Simulation summary

a 3C-SiC crystal (F-43m) with 1.5×10²¹ beryllium atoms per cubic centimeter incorporated on 3.12% of its carbon sites (periodic doping, neutral charge state, lattice vectors held at pristine r2SCAN values, -42m symmetry at the dopant, SOC off) was studied in LAK on r²SCAN geometries (remark: not checked against measurements; another form is close in energy, and other methods may prefer it; the valence band edge is ill-defined), where its calculated first moment of the lowest minority-spin in-gap impurity band above the VBM equals 0.85 eV, its calculated bottom of the lowest-lying minority-spin impurity band within the bandgap, relative to the VBM equals 0.58 eV, its calculated upper edge of the lowest impurity band for minority spin in the forbidden gap relative to the valence-band top equals 1.10 eV, its filling of the lowest minority-spin dopant-induced band in the energy gap equals 100 %, its localisation on the Be atom of the lowest minority-spin in-gap impurity band equals 25 % and its fraction of the lowest minority-spin in-gap impurity band localized on the neighbors of Be equals 28 %.
Within LAK on r²SCAN geometries, P63mc 4H-SiC with 2.78% O occupancy of the Si sublattice (1.3×10²¹ cm⁻³) (ordered neutral dopant array, h-type site with 4 carbon neighbours, undoped r2SCAN cell, mirror (m) site symmetry, no spin-orbit coupling) (remark: not checked against measurements; another form is close in energy, and other methods may prefer it) is found to have a calculated first moment of the lowest minority-spin in-gap impurity band above the VBM of 1.88 eV, a calculated bottom of the lowest-lying minority-spin impurity band within the bandgap, relative to the VBM of 1.42 eV, a calculated upper edge of the lowest impurity band for minority spin in the forbidden gap relative to the valence-band top of 2.18 eV, a filling of the lowest minority-spin dopant-induced band in the energy gap of 0.0 %, a localisation on the O atom of the lowest minority-spin in-gap impurity band of 11 % and a fraction of the lowest minority-spin in-gap impurity band localized on the neighbors of O of 47 %.
Within TASK on r²SCAN geometries, InAlP2 (P-4m2) with C on 12.5% of the Al sites (1.4×10²¹ cm⁻³) (ordered alloy, periodic array of neutral dopants, at the undoped r2SCAN lattice, site symmetry m, no spin-orbit coupling) (remark: not checked against measurements; another form is close in energy, and other methods may prefer it; the valence band edge is ill-defined) is found to have a calculated first moment of the lowest minority-spin in-gap impurity band above the VBM of 0.07 eV, a calculated bottom of the lowest-lying minority-spin impurity band within the bandgap, relative to the VBM of -0.18 eV, a calculated upper edge of the lowest impurity band for minority spin in the forbidden gap relative to the valence-band top of 0.38 eV, a filling of the lowest minority-spin dopant-induced band in the energy gap of 100 %, a localisation on the C atom of the lowest minority-spin in-gap impurity band of 1 % and a fraction of the lowest minority-spin in-gap impurity band localized on the neighbors of C of 47 %.